r2SCAN gives a dilute alloy of Zr in Au a slope of the stacking-fault energy of 0.579 mJ/m² per at.%, a stacking-fault energy of the pure metal of 32.428 mJ/m² and a volume added per dissolved atom of 3.695 Å³.

r2SCAN gives a dilute alloy of Li in Au a slope of the stacking-fault energy of 0.911 mJ/m² per at.%, a stacking-fault energy of the pure metal of 32.428 mJ/m² and a volume added per dissolved atom of -3.859 Å³.

r2SCAN predicts that Ti in Ag has a slope of the stacking-fault energy of 2.461 mJ/m² per at.%, a stacking-fault energy of the pure metal of 18.212 mJ/m² and a volume added per dissolved atom of 0.400 Å³.

r2SCAN predicts that Be in Ag has a slope of the stacking-fault energy of -0.036 mJ/m² per at.%, a stacking-fault energy of the pure metal of 18.212 mJ/m² and a volume added per dissolved atom of -7.069 Å³.

r2SCAN gives a dilute alloy of Os in Cu a slope of the stacking-fault energy of 1.436 mJ/m² per at.%, a stacking-fault energy of the pure metal of 51.074 mJ/m² and a volume added per dissolved atom of 3.760 Å³.